Computed values

| crystal | system | functional | remark | position of the Γ conduction-band minimum relative to E_c before doping [eV] | Gamma-valley energy shift with respect to the CB edge due to doping [eV] | energy of the conduction-band valley on the Γ→M line at 0.94 of its length relative to the CB minimum, undoped host [eV] | change on doping in the energy of the conduction valley at 0.94 of the way from Γ to M relative to the band edge [eV] |
|---|---|---|---|---|---|---|---|
| sulfur-doped GaAlAs2 (P-4m2) containing 3.4×10²⁰ cm⁻³ of substitutional S_As (1.56% of that sublattice) | ordered alloy supercell, periodic charge-neutral doping, pristine r2SCAN lattice constants, SOC not included | LAK on r2SCAN geometries | not checked against measurements | 0.144 | -0.033 | 0.248 | 0.031 |